Computed values

compound  space group  theory  result
YPt₈Ag₃  No. 160  r²SCAN  mean Bader charge (Y) 1.93 e; mean Bader charge (Pt) -0.37 e; mean Bader charge (Ag) 0.34 e
GdBi₂O₄F  No. 123  r²SCAN  mean Bader charge (Gd) 2.20 e; mean Bader charge (Bi) 1.92 e; mean Bader charge (O) -1.30 e; mean Bader charge (F) -0.85 e
Ba₇TeSe₅  No. 63  r²SCAN+rVV10  mean Bader charge (Ba) 1.31 e; mean Bader charge (Te) -1.50 e; mean Bader charge (Se) -1.49 e
Ti₂W₃As₄  No. 8  r²SCAN  mean Bader charge (Ti) 1.25 e; mean Bader charge (W) 0.37 e; mean Bader charge (As) -0.90 e
RbRuCl₆  No. 166  r²SCAN+rVV10  mean Bader charge (Rb) 0.89 e; mean Bader charge (Ru) 1.58 e; mean Bader charge (Cl) -0.41 e
ScTiZnGa  F-43m  r²SCAN  mean Bader charge (Sc) 1.40 e; mean Bader charge (Ti) 0.98 e; mean Bader charge (Zn) -0.98 e; mean Bader charge (Ga) -1.40 e
Hg₂Ga₂IBr  No. 26  r²SCAN+rVV10  mean Bader charge (Hg) -0.03 e; mean Bader charge (Ga) 0.57 e; mean Bader charge (I) -0.49 e; mean Bader charge (Br) -0.60 e
NaTiO(AsO4)  P21/c  r²SCAN  mean Bader charge (Na) 0.90 e; mean Bader charge (Ti) 2.37 e; mean Bader charge (As) 2.86 e; mean Bader charge (O) -1.23 e
scheelite-type PbWO₄  No. 88  r²SCAN  mean Bader charge (Pb) 1.57 e; mean Bader charge (W) 2.96 e; mean Bader charge (O) -1.13 e
Y₄CuAg₃  No. 123  r²SCAN  mean Bader charge (Y) 1.57 e; mean Bader charge (Cu) -1.58 e; mean Bader charge (Ag) -1.56 e
cubic perovskite NdAlO3  Pm-3m  r²SCAN  mean Bader charge (Nd) 2.22 e; mean Bader charge (Al) 2.60 e; mean Bader charge (O) -1.61 e
TiNiZn2  I4/mmm  r²SCAN  mean Bader charge (Ti) 1.32 e; mean Bader charge (Ni) -0.81 e; mean Bader charge (Zn) -0.25 e
V₂Rh₅Si  No. 55  r²SCAN  mean Bader charge (V) 1.27 e; mean Bader charge (Rh) -0.67 e; mean Bader charge (Si) 0.82 e
Zr₂NbPt  No. 40  r²SCAN  mean Bader charge (Zr) 1.08 e; mean Bader charge (Nb) 0.29 e; mean Bader charge (Pt) -2.44 e
Bi₆MoO₁₂  No. 148  r²SCAN  mean Bader charge (Bi) 1.96 e; mean Bader charge (Mo) 2.86 e; mean Bader charge (O) -1.22 e
GdTaO₄  No. 36  r²SCAN  mean Bader charge (Gd) 2.23 e; mean Bader charge (Ta) 3.03 e; mean Bader charge (O) -1.31 e